Simulation summary

## Y6AuSe5 in C2/m, #12, (010) surface plane, 12.1 Å thick
DFT (r2SCAN) results
density of states within about 0.2 eV of the Fermi level: 0.410 states/eV per atom

## PuNi2Si2 in I4/mmm, #139
DFT (r2SCAN) results
density of states within about 0.4 eV of the Fermi level: 1.026 states/eV per atom
spin polarisation near the Fermi level: 0.04 %
largest spin moment on one atom: 4.778 μB